r2SCAN+U predicts that RbNpTiO5 (C2/c) has an other spins edge below the valence band top of 1.17 eV and an other spins edge above the conduction band bottom of 0.80 eV.
r2SCAN+U predicts that KMgNpCl6 (P-31c) has an other spins edge below the valence band top of 2.18 eV and an other spins edge above the conduction band bottom of 0.85 eV.
r2SCAN+U predicts that (VO)3(AsO4)2·2H2O (P-1) has an other spins edge below the valence band top of 1.69 eV and an other spins edge above the conduction band bottom of 0.80 eV.
r2SCAN+rVV10 gives C28H18Br4CuF2N2O2 (C2) an other spins edge below the valence band top of 0.02 eV and an other spins edge above the conduction band bottom of 0.90 eV.
DFT (r2SCAN) predicts that EuVO2(SeO3)2 (P-1) has an other spins edge below the valence band top of 0.17 eV and an other spins edge above the conduction band bottom of 2.31 eV.
DFT (r2SCAN) gives Pa(BH4)3 (Fm-3c) an other spins edge below the valence band top of 5.00 eV and an other spins edge above the conduction band bottom of 0.34 eV.
DFT (r2SCAN) predicts that EuRhF6 (P-1) has an other spins edge below the valence band top of 0.23 eV and an other spins edge above the conduction band bottom of 2.39 eV.
r2SCAN+U predicts that Sr6UO8 (Fm-3m) has an other spins edge below the valence band top of 3.03 eV and an other spins edge above the conduction band bottom of 0.07 eV.
r2SCAN+U predicts that NaIn2VF6 (R-3m) has an other spins edge below the valence band top of 0.78 eV and an other spins edge above the conduction band bottom of 1.06 eV.
r2SCAN+rVV10 gives Na3Cr2SbTe6 (C2/m) an other spins edge below the valence band top of 0.31 eV and an other spins edge above the conduction band bottom of 1.21 eV.
r2SCAN+U+rVV10 predicts that Sr2CrCl6 (P21/c) has an other spins edge below the valence band top of 2.42 eV and an other spins edge above the conduction band bottom of 1.67 eV.
r2SCAN+rVV10 predicts that ordered CrSeBr0.5Cl0.5 (Pmm2) has an other spins edge below the valence band top of 0.04 eV and an other spins edge above the conduction band bottom of 1.42 eV.
r2SCAN+rVV10 gives caesium hexachloroosmate (Fm-3m) an other spins edge below the valence band top of 0.48 eV and an other spins edge above the conduction band bottom of 1.56 eV.
r2SCAN+U gives rubidium hexafluoromanganate(IV) (P63mc) an other spins edge below the valence band top of 0.22 eV and an other spins edge above the conduction band bottom of 0.66 eV.
DFT (r2SCAN) predicts that Ac2AgPuO8 (P-1) has an other spins edge below the valence band top of 0.01 eV and an other spins edge above the conduction band bottom of 0.21 eV.
DFT (r2SCAN) predicts that LiYb(CN2)2 (Pbcn) has an other spins edge below the valence band top of 0.06 eV and an other spins edge above the conduction band bottom of 3.80 eV.
r2SCAN+U gives Y-114 (Cc) an other spins edge below the valence band top of 0.12 eV and an other spins edge above the conduction band bottom of 1.90 eV.
r2SCAN+rVV10 gives CsKEu2I6 (Amm2) an other spins edge below the valence band top of 2.71 eV and an other spins edge above the conduction band bottom of 0.33 eV.
r2SCAN+U gives LuTiO3 perovskite an other spins edge below the valence band top of 3.08 eV and an other spins edge above the conduction band bottom of 0.58 eV.
r2SCAN+U predicts that Sr2NiPuO6 (P21/c) has an other spins edge below the valence band top of 1.06 eV and an other spins edge above the conduction band bottom of 0.94 eV.
r2SCAN+U predicts that Ba6Ni7F26 (Immm) has an other spins edge below the valence band top of 0.15 eV and an other spins edge above the conduction band bottom of 0.16 eV.
r2SCAN+U predicts that SrMn3(BO3)4 (C2) has an other spins edge below the valence band top of 1.50 eV and an other spins edge above the conduction band bottom of 2.19 eV.
r2SCAN+U gives CsMgCrF6 (P312) an other spins edge below the valence band top of 2.21 eV and an other spins edge above the conduction band bottom of 0.91 eV.
r2SCAN+U predicts that K2RhPu3O12 (P1) has an other spins edge below the valence band top of 0.22 eV and an other spins edge above the conduction band bottom of 0.43 eV.